[rev-vdW-DF2] CO adsorbed on Ir(111) already carrying 3.9 C adatoms per square nanometre, 1.03 nm² cell (remark: the search may have missed a lower arrangement of the layer): shortest C–Ir bond length between adsorbate and surface = 1.85 Å, internal C-O bond length of the adsorbate = 1.15 Å